Calculated properties

Crystal, Symmetry, Case, Theory, Remark, Result
alpha-quartz GeO2, P3121, "interstitial Mg, in the lowest form on its migration path", DFT-PBEsol, a rival form or path lies close; not checked against measurements, "lowest eigenvalue of the elastic dipole tensor in charge state +2, with the Fermi level at the VBM (positive for lattice expansion) -1.4 eV; middle eigenvalue of the elastic dipole tensor, charge state +2, EF at the valence band maximum (positive for lattice expansion) 2.6 eV; largest principal value of the elastic dipole tensor in charge state +2 with the Fermi level at the VBM (positive for lattice expansion) 3.3 eV"
cubic GaAs, -, "Cu–As defect pair (Cu_{Ga}–As_{Ga}), in its lowest form at each charge", DFT-HSE06, -, "lowest eigenvalue of the elastic dipole tensor in charge state +1, with the Fermi level at the VBM (positive for lattice expansion) -4.6 eV; middle eigenvalue of the elastic dipole tensor, charge state +1, EF at the valence band maximum (positive for lattice expansion) 1.3 eV; largest principal value of the elastic dipole tensor in charge state +1 with the Fermi level at the VBM (positive for lattice expansion) 2.0 eV"
zinc-blende GaP, -, "vacancy–Hf defect pair (V_{Ga}–Hf_{Ga}), in the lowest form on its migration path", DFT-r2SCAN, a rival form or path lies close; not checked against measurements, "lowest eigenvalue of the elastic dipole tensor in charge state -2, with the Fermi level at the VBM (positive for lattice expansion) -7.4 eV; middle eigenvalue of the elastic dipole tensor, charge state -2, EF at the valence band maximum (positive for lattice expansion) -3.2 eV; largest principal value of the elastic dipole tensor in charge state -2 with the Fermi level at the VBM (positive for lattice expansion) 0.1 eV"
ordered Hf0.5Zr0.5O2, "Pc, monoclinic", "Ta–Si defect pair (Ta_{Hf}–Si_{Hf}), an ordered alloy, in its lowest form at each charge", DFT-HSE06, not checked against measurements, "lowest eigenvalue of the elastic dipole tensor in charge state +1, with the Fermi level at the VBM (positive for lattice expansion) -15.1 eV; middle eigenvalue of the elastic dipole tensor, charge state +1, EF at the valence band maximum (positive for lattice expansion) -3.0 eV; largest principal value of the elastic dipole tensor in charge state +1 with the Fermi level at the VBM (positive for lattice expansion) 7.9 eV"
wurtzite AlN, -, "Zr–Be defect pair (Zr_{Al}–Be_{Al}), in its lowest form at each charge", DFT-r2SCAN, not checked against measurements, "lowest eigenvalue of the elastic dipole tensor in charge state +1, with the Fermi level at the VBM (positive for lattice expansion) 6.0 eV; middle eigenvalue of the elastic dipole tensor, charge state +1, EF at the valence band maximum (positive for lattice expansion) 6.4 eV; largest principal value of the elastic dipole tensor in charge state +1 with the Fermi level at the VBM (positive for lattice expansion) 13.3 eV"
monoclinic Ga2O3, -, "Zr–Li defect pair (Zr_{Ga}–Li_{Ga}), in its lowest form at each charge", DFT-r2SCAN, the supercell may bias an open shell's anisotropy; not checked against measurements, minimum principal component of the elastic dipole tensor for q = 0 (positive = expansive) 4.1 eV; intermediate eigenvalue of the elastic dipole tensor in charge state 0 (positive for lattice expansion) 11.0 eV; maximum eigenvalue of the elastic dipole tensor Pij for q = 0 (positive = expansive) 11.3 eV
4H-SiC, "P63mc, hexagonal", "O–Mg defect pair (O_{i}–Mg_{Si}), in its lowest form at each charge", DFT-HSE06, not checked against measurements, "lowest eigenvalue of the elastic dipole tensor in charge state -1, with the Fermi level at the VBM (positive for lattice expansion) 16.3 eV; middle eigenvalue of the elastic dipole tensor, charge state -1, EF at the valence band maximum (positive for lattice expansion) 18.0 eV; largest principal value of the elastic dipole tensor in charge state -1 with the Fermi level at the VBM (positive for lattice expansion) 38.1 eV"
wurtzite GaN, P63mc, "Mn on Ga's site next to interstitial H, in its lowest form at each charge", DFT-r2SCAN, not checked against measurements, minimum principal component of the elastic dipole tensor for q = 0 (positive = expansive) 10.8 eV; intermediate eigenvalue of the elastic dipole tensor in charge state 0 (positive for lattice expansion) 10.8 eV; maximum eigenvalue of the elastic dipole tensor Pij for q = 0 (positive = expansive) 11.1 eV
rutile SnO2, P42/mnm, "Al on Sn's site next to Al on Sn's site, in its lowest form at each charge", HSEsol, the pair may not be bound; not checked against measurements, "lowest eigenvalue of the elastic dipole tensor in charge state -2, with the Fermi level at the VBM (positive for lattice expansion) -27.1 eV; middle eigenvalue of the elastic dipole tensor, charge state -2, EF at the valence band maximum (positive for lattice expansion) -17.5 eV; largest principal value of the elastic dipole tensor in charge state -2 with the Fermi level at the VBM (positive for lattice expansion) -16.5 eV"
monoclinic HfO2, P21/c, "Nb on Hf's site next to Sn on Hf's site, in its lowest form at each charge", DFT-r2SCAN, the supercell may bias an open shell's anisotropy; not checked against measurements, "lowest eigenvalue of the elastic dipole tensor in charge state -2, with the Fermi level at the VBM (positive for lattice expansion) 11.6 eV; middle eigenvalue of the elastic dipole tensor, charge state -2, EF at the valence band maximum (positive for lattice expansion) 14.4 eV; largest principal value of the elastic dipole tensor in charge state -2 with the Fermi level at the VBM (positive for lattice expansion) 23.9 eV"
theta-Al2O3, -, "vacancy–Hf defect pair (V_{Al}–Hf_{Al}), in the lowest form on its migration path", DFT-PBEsol, a rival form or path lies close; not checked against measurements, "lowest eigenvalue of the elastic dipole tensor in charge state -2, with the Fermi level at the VBM (positive for lattice expansion) 3.8 eV; middle eigenvalue of the elastic dipole tensor, charge state -2, EF at the valence band maximum (positive for lattice expansion) 11.4 eV; largest principal value of the elastic dipole tensor in charge state -2 with the Fermi level at the VBM (positive for lattice expansion) 20.8 eV"
diamond cubic Si, -, "Se–S defect pair (Se_{Si}–S_{Si}), in its lowest form at each charge", DFT-r2SCAN, -, minimum principal component of the elastic dipole tensor for q = 0 (positive = expansive) 0.2 eV; intermediate eigenvalue of the elastic dipole tensor in charge state 0 (positive for lattice expansion) 0.2 eV; maximum eigenvalue of the elastic dipole tensor Pij for q = 0 (positive = expansive) 5.9 eV